With HSEsol, we obtain for CsCu$_2$I$_3$ in Cmcm a computed bandgap energy of 3.5 eV.

Calculations on Ca$_8$Au$_3$ in R$\bar{3}$m with r²SCAN yield a computed bandgap energy of 0.0 eV.

Calculations on Y$_2$ThS$_4$ in Cmmm with r²SCAN yield a computed bandgap energy of 0.0 eV.

With HSE, we obtain for BaPbO$_2$ in Fdd2 a computed bandgap energy of 2.9 eV.

Calculations on CsVO$_2$Se in Cmc2$_1$ with GGA-PBE yield a computed bandgap energy of 1.6 eV.

Calculations on tetragonal LiYO$_2$ with HSE yield a computed bandgap energy of 5.8 eV.

Calculations on CaLa2Ag2 in P4/mbm with r²SCAN yield a computed bandgap energy of 0.0 eV.

Calculations on Tl$_4$AgInTe$_4$ in I222 with r²SCAN+rVV10 yield a computed bandgap energy of 0.6 eV.